Formula; Symmetry; System; Theory; Film's refractive index n at 331 nm; Film's extinction coefficient k at 331 nm
Nb3 O6 Zr1; R-3, #148; gap: HSE06, wavelength: 331, period: 91, width: 27, height: 136; r2SCAN with the gap of HSE06, with independent particles; 3.00; 1.80